Calculated properties

With r2SCAN on HSE06 geometries, we obtain for Y on Ge's site next to a vacancy of O in α-quartz GeO2 [P3121] (charge 0, spin 1/2, about C1 symmetry) (remark: this charge is never the stable one) a total net spin on germanium atoms of 0.52 electrons, a total net spin on oxygen atoms of 0.47 electrons and a total net spin on yttrium atoms of 0.00 electrons.
Calculations on interstitial vanadium (V, which isn't a vacancy) in diamond-cubic Ge [Fd-3m] (at the measured lattice, charge +2, spin 3/2, about Td symmetry) with PBEsol on HSE06 geometries yield a total net spin on germanium atoms of 0.69 electrons and a total net spin on vanadium atoms of 2.31 electrons.
With PBEsol on HSE06 geometries, we obtain for Ge on Si's site next to Se on Si's site in diamond cubic Si [Fd-3m] (charge +1, spin 1/2, about C3v symmetry) (remark: probably depends on the cell's size) a total net spin on germanium atoms of 0.11 electrons, a total net spin on selenium atoms of 0.04 electrons and a total net spin on silicon atoms of 0.85 electrons.
With DD-PBE0 on HSE06 geometries, we obtain for a Mn interstitial defect (Mn$_{\mathrm{i}}$) in zinc-blende SiGe (ordered alloy, 0 charge state, total spin 3/2, near-C3v symmetry) (remark: the ground state is unsure) a total net spin on germanium atoms of -0.15 electrons, a total net spin on manganese atoms of 3.16 electrons and a total net spin on silicon atoms of -0.01 electrons.
Calculations on Ge on La's site next to interstitial O in hexagonal La2O3 [P-3m1] (charge +2, spin 1/2, about C1 symmetry) with DFT-HSE06 yield a total net spin on germanium atoms of 0.00 electrons, a total net spin on lanthanum atoms of 0.00 electrons and a total net spin on oxygen atoms of 1.00 electrons.
With DFT-HSE06, we obtain for a Ge–S defect pair (Ge$_{\mathrm{Si}}$–S$_{\mathrm{O}}$) in alpha-quartz silicon dioxide (charge state -1, total spin 1/2, approximate point group C1) (remark: a lower, rearranged state exists) a total net spin on germanium atoms of 0.40 electrons, a total net spin on oxygen atoms of 0.28 electrons, a total net spin on sulfur atoms of 0.31 electrons and a total net spin on silicon atoms of 0.02 electrons.
With r2SCAN on HSE06 geometries, we obtain for a Ge–N defect pair (Ge$_{\mathrm{Y}}$–N$_{\mathrm{O}}$) in cubic yttrium(III) oxide (defect charge -1, S = 1/2, Y position (6 × O, d$_{avg}$ = 2.28 Å), ~C1 point symmetry) (remark: this charge is never the stable one) a total net spin on germanium atoms of 0.46 electrons, a total net spin on nitrogen atoms of 0.16 electrons, a total net spin on oxygen atoms of 0.34 electrons and a total net spin on yttrium atoms of 0.05 electrons.